| formula | case | functional | remark | D_0 [eV] |
|---|---|---|---|---|
| gas-phase dissociation NbF5(OMe2) → NbF4(OMe2) + F | - | ωB97M-V//ωB97X-D3(BJ) | not checked against measurements | 5.34 |
| gas-phase dissociation GeH3(hmds) → GeH2(hmds) + H | hmds: bis(trimethylsilyl)amido | r²SCAN-D4//ωB97X-D3(BJ) | not checked against measurements | 3.32 |
| gas-phase dissociation Cr(CO)5(NCMe) → Cr(CO)4(NCMe) + CO | NCMe: acetonitrile | ωB97M-V//ωB97X-D3(BJ) | not checked against measurements | 1.45 |
| gas-phase dissociation NiH(dmamp) → Ni(dmamp) + H | dmamp: 1-dimethylamino-2-methyl-2-propoxo | ωB97M-V//ωB97X-D3(BJ) | not checked against measurements | 2.82 |
| dissociation of gaseous NbF5(NH3) into NbF5 and NH3 | - | CCSD(T)//ωB97X-D3(BJ) | not checked against measurements | 1.23 |
| gas-phase dissociation SbCl2(NHtBu) → SbCl(NHtBu) + Cl | - | ωB97M-V//ωB97X-D3(BJ) | not checked against measurements | 3.50 |
| gas-phase dissociation GeEtCl3 → GeCl3 + C2H5 | - | CCSD(T)//ωB97X-D3(BJ) | not checked against measurements | 3.36 |
| the gas-phase dissociation SbCl3(NHMe2) → SbCl3 + HNMe2 | - | B2GP-PLYP-D3(BJ)//ωB97X-D3(BJ) | not checked against measurements | 0.65 |
| gas-phase dissociation InCpCl2 → InCpCl + Cl | - | CCSD(T)//ωB97X-D3(BJ) | not checked against measurements | 3.65 |
| gas-phase dissociation Ge(OH)(iPr-amd) → Ge(iPr-amd) + OH | iPr-amd: N,N'-diisopropylacetamidinato | B2GP-PLYP-D3(BJ)//ωB97X-D3(BJ) | not checked against measurements | 4.12 |
| dissociation of gaseous Mn(O2CH)2 into Mn(O2CH) and O2CH | - | CCSD(T)//ωB97X-D3(BJ) | not checked against measurements | 5.11 |
| the gas-phase dissociation V(SiMe3)Cl3 → VCl3 + SiMe3 | - | r²SCAN-D4//ωB97X-D3(BJ) | not checked against measurements | 1.75 |
| gas-phase dissociation Cr(CO)4(PMe3) → Cr(CO)3(PMe3) + CO | - | ωB97M-V//ωB97X-D3(BJ) | not checked against measurements | 1.61 |
| gas-phase dissociation Te(tBu)Cl → TeCl + tBu | - | r²SCAN-D4//ωB97X-D3(BJ) | not checked against measurements | 1.82 |
| gas-phase dissociation AlMe(NiPr2) → AlMe + NiPr2 | - | CCSD(T)//ωB97X-D3(BJ) | not checked against measurements | 2.31 |
| gas-phase dissociation PMe2(SiMe3) → PMe(SiMe3) + CH3 | - | ωB97M-V//ωB97X-D3(BJ) | not checked against measurements | 3.09 |